Calculations on IrPt [R-3m] with PET-OMAD-S (machine-learned potential) yield an elastic Debye temperature of 351.4 K.